Simulation summary

* α-gallium oxide, O-site N (NO), charge +5, N relaxed off the site, like an interstitial beside a vacancy, no free-carrier scattering, 1e20 defects/cm³, averaged over directions: r2SCAN + T-matrix and Boltzmann transport (remark: this method missed its lab check on dopants that give free carriers; the defect's scattering is probably a little low) decrease in the lattice contribution to the thermal conductivity at 300 K 36 %, defect-induced thermal resistivity at 300 K 35 m K/kW
* regular Si-O bond near the interface of monoclinic HfO$_2$(001) on amorphous SiO$_2$, 0.6 Å into the amorphous SiO2 from interface 1, total charge 0, reaction: Si-O + NH3 → Si-NH2 + H-O: DFT-HSE06 (remark: one path at one site in one model; the bonds that change differ from those named; not checked against measurements) barrier for the forward reaction 1.69 eV, reverse activation energy 1.32 eV, reaction energy (negative = exothermic) 0.37 eV
* the aqueous equilibrium [In(H2PO4)2(H2O)4]⁺ + H2PO4⁻ ⇌ [In(H2PO4)3(H2O)3] + H2O, ligand, in any protonation state: phosphate: ωB97M-V/SMD//B3LYP-D4 with 12 explicit outer waters (remark: this method missed its lab check; the method's mean absolute error on like measurements is 2.5 log units) binding constant expressed as log10 K at 25 °C 0.5, standard Gibbs free energy change for the reaction at 25 °C -3.0 kJ mol⁻¹
* amorphous InZnO_x (In/Zn = 1/1), O atom (bonded to 2 In and 2 Zn; 3.86 Å from the defect) at interstitial H (charge +1; as a hydroxyl; nearest metals Zn at 2.3 Å, Zn at 2.3 Å, Zn at 2.6 Å, In at 2.6 Å and In at 2.8 Å): DFT-r2SCAN (remark: such values missed their lab check; a learned potential made the glass) ¹⁷O quadrupolar coupling constant C_Q -1.93 MHz, EFG asymmetry parameter η 0.28
* aqueous-phase oxidation of Si(GeH$_3$)(OH)$_2$-GeH$_3$ (a model cluster for SiGe) with H$_2$O$_2$ at the Si-Ge bond, no further explicit waters, etchant at 1 mol/L, one-step oxidation: ωB97M-V/SMD//B3LYP-D4 (remark: this method missed its lab check; ωB97M-V's barriers for Ge and SiGe are far above those from measured etch rates) Gibbs free energy barrier at 25 °C (largest rise from the reactants or any preceding minimum) 132.9 kJ mol⁻¹, log10 of the Eyring rate constant per bond (s⁻¹) at 25 °C and 1 M etchant -10.5, per-bond log_10(k$_{TST}$/L mol⁻¹ s⁻¹) at 25 °C in the dilute limit -10.5
* a shorted capacitor of polar (Pca21) Hf0.5Zr0.5O2 (001) between Ti-ended TiN(111) electrodes, 8 cation planes thick, ordered alloy, rock-salt TiN strained to fit the film, abrupt single-domain model, polarization counted from cubic fluorite, with Y in place of all the outermost cations and 1/2 O removed for each outermost cation at its top interface, polarized away from the top interface, planes counted from the interface that the polarization points away from: r2SCAN+rVV10 (remark: not checked against measurements; the film became distorted at an interface) average Bader charge of the cations in cation plane 1 2.05 e, average Bader charge of the cations in cation plane 2 2.65 e, average Bader charge of the cations in cation plane 3 2.67 e, average Bader charge of the cations in cation plane 4 2.67 e, average Bader charge of the cations in cation plane 5 2.67 e, average Bader charge of the cations in cation plane 6 2.65 e
* first transition state in the aqueous oxidation of the Si-H bond of Si(SiH3)2(OH)-H (a cluster model of silicon) by H2O2, 3 further explicit waters, etchant at 1 mol/L, multistep oxidation; at this point: Si-O forms and H transfer: ωB97M-V/SMD//B3LYP-D4 Si-H Wiberg bond order (bond to the leaving group) 0.78, q$_{IAO}$(central Si) 0.73 e, leaving H atom charge (IAO) -0.26 e, WBI(Si–O, forming) 0.32
* amorphous GaZnO_x (Ga/Zn = 2/1), H atom (neighbours Zn at 1.69 Å (which has 3 O), Ga at 1.75 Å (4 O); nearest O at 2.48 and 2.64 Å) at an O vacancy holding one H (charge -1; as H on metal; the missing O was bonded to 2 Ga and 2 Zn; nearest metals Ga at 1.8 Å, Zn at 2.1 Å, Zn at 2.1 Å, Ga at 2.4 Å and Ga at 3.3 Å): LAK on r2SCAN geometries (remark: such values missed their lab check, which had only other elements; a learned potential made the glass; metals trap two of the electrons; includes a lasting rearrangement of the glass) ²H C_Q 0.072 MHz, EFG asymmetry parameter η 0.23
* α-cristobalite SiO$_2$(101) with a single-silanol density of 4.9 nm⁻², reaction O-GaMe2* + tBuOH → O-GaMe(OtBu)* + CH4 (co-reactant's ligand exchange; following O-H* + GaMe3 → O-GaMe2* + CH4; the grafted Ga is bonded to one O and one OH of the surface), 1.63 nm² cell: r2SCAN+rVV10 lower bound on the magnitude of the TS imaginary frequency 1150 1/cm
* excess fluorine atom in a-Ru$_{70}$Ta$_{30}$, in one cell, at the highest saddle of the easiest endless path, with nearby atoms Ta 2.04, Ta 2.06, Ru 2.24 Å away, without zero-point energy: RPBE on rescaled r2SCAN geometries (remark: not checked against measurements; the glass itself settled at a site, which makes this unsure; a most stable site has a host atom moved to another place, and a lower one may have been missed; for H in metallic glasses such barriers are mostly above the measured ones; a learned potential made the glass) diffusion activation energy 1.91 eV
* Co (cobalt) [P6$_3$/mmc, #194], isolated 1.19 nm thick (0001) slab, 6 atomic layers, with 9.6 Cl atoms/nm² adsorbed in an ordered layer on the top face, 300 K, current along [1-100]: DFT-PBEsol (remark: not checked against measurements; the adsorbed atoms are so close that they probably repel and overlap) conductance per unit width in the ballistic limit (Fermi energy shifted by -0.2 eV) 15.6 G₀/nm, conductance per unit width in the ballistic limit (Fermi energy shifted by -0.1 eV) 15.9 G₀/nm, conductance per unit width in the ballistic limit (Fermi energy shifted by +0.1 eV) 17.0 G₀/nm, conductance per unit width in the ballistic limit (Fermi energy shifted by +0.2 eV) 17.7 G₀/nm
* reaction HI* → H* + I* on Ir(111) precovered with 1.9 (MeCp) per nm², 1.61 nm² cell: harmonic transition-state theory on rev-vdW-DF2 (remark: this method missed its lab check on clean surfaces' barriers; the saddle is mainly another motion than the bond's breaking) log10 k$_f$(200 °C) in s⁻¹ 10.6, log10 k$_f$(300 °C) in s⁻¹ 11.0, log10 k$_f$(400 °C) in s⁻¹ 11.3, log₁₀(k_−1/s⁻¹), reverse step, per site with θ = 1 for each reacting adsorbate, T = 300 °C -3.4